First-principles data

According to r2SCAN, Ta2V3W (R-3m, rhombohedral) has a formation energy of -0.17 eV/atom. At the optB88-vdW level, VTaNbIr (F-43m, cubic) shows a formation energy of -0.36 eV/atom. At the OFR2 level, BaPdO3 (C2/m, monoclinic) shows a formation energy of -1.63 eV/atom. According to r2SCAN, HgTlAs3O6 (R3, rhombohedral) has a formation energy of -1.03 eV/atom. At the rVV10 level, Pt3SSe3Te2 (P3m1) shows a formation energy of -0.33 eV/atom. At the PET-OMat-S (machine-learned potential) level, ScHfAl4 (F-43m, cubic) shows a formation energy of -0.46 eV/atom. According to r2SCAN, Na2PtI6 (R-3, rhombohedral) (remark: doubtful: it includes the strain energy of another functional's geometry) has a formation energy of -0.92 eV/atom. At the SCAN level, A15 Ti3Pd (remark: doubtful: it includes the strain energy of another functional's geometry) shows a formation energy of -0.45 eV/atom. According to r²SCAN+rVV10, MnRhCoSi (F-43m) (remark: doubtful: it includes the strain energy of another functional's geometry) has a formation energy of -0.62 eV/atom. At the r2SCAN level, NaNbS3 (Amm2, orthorhombic) shows a formation energy of -1.05 eV/atom. According to PBEsol, RuGa2Al6 (P-62m) has a formation energy of -0.22 eV/atom. According to r²SCAN-L, Mg3CaO4 (Pmmm, orthorhombic) has a formation energy of -2.87 eV/atom. At the PBEsol level, Nb7Ir (I4/mmm, tetragonal) shows a formation energy of -0.22 eV/atom. According to r²SCAN+D3(BJ), Ca2P2O7 (C2/m, monoclinic) has a formation energy of -3.02 eV/atom. Measurements on Ca2P2O7 (β, P41) find a formation enthalpy of -798 kcal/mol (298 K). At the LDA level, ScAuZnIn (F-43m, cubic) shows a formation energy of -0.54 eV/atom. At the PET-OMAD-S (machine-learned potential) level, WRu2Ga (Fm-3m, cubic) shows a formation energy of -0.15 eV/atom. According to WC, ordered Ba0.5Sr0.5MoO4 (I-4m2, tetragonal) has a formation energy of -2.60 eV/atom. At the PBEsol level, YSc3Hf4Ag4 (Cm, monoclinic) shows a formation energy of -0.15 eV/atom. At the r2SCAN level, ZnB2O4 (C2/c, monoclinic) shows a formation energy of -2.29 eV/atom. At the LDA level, Ni2CuAl3 (Cmmm, orthorhombic) shows a formation energy of -0.56 eV/atom. At the BLYP level, PdNi2Al (P4/mmm, tetragonal) shows a formation energy of -0.46 eV/atom. At the SOGGA11 level, In2SiSTe2 (P3m1) (remark: doubtful: it relaxed to a cell whose proportions differ from the given one's by over 8%) shows a formation energy of -0.21 eV/atom. According to vdW-DF-C09, ordered NaAl0.5Ga0.5S2 (I-42m, tetragonal) has a formation energy of -1.32 eV/atom. At the HSE06 level, Be4Te3O (P-43m, cubic) shows a formation energy of -0.66 eV/atom. At the PET-OMat-S (machine-learned potential) level, Ti2NbGa (Fm-3m, cubic) shows a formation energy of -0.25 eV/atom. According to PET-OMAD-S (machine-learned potential), SrAuPtSi2 (I-4m2, tetragonal) has a formation energy of -0.70 eV/atom. According to rSCAN, Hf5FeS6 (P-31m, trigonal) (remark: not the ground state; doubtful: it includes the strain energy of another functional's geometry) has a formation energy of -1.37 eV/atom. At the LDA level, Ba3ZnO (Pm-3m) shows a formation energy of -1.11 eV/atom. At the r2SCAN level, Nb6MoSn (Pm-3, cubic) shows a formation energy of -0.14 eV/atom. According to PBEsol, LiSnAs (P63mc, hexagonal) has a formation energy of -0.23 eV/atom. At the PET-OMat-S (machine-learned potential) level, NbLiCu4 (F-43m, cubic) shows a formation energy of 0.13 eV/atom. At the PBEsol level, BaCa2SeO6 (R-3, rhombohedral) shows a formation energy of -2.12 eV/atom.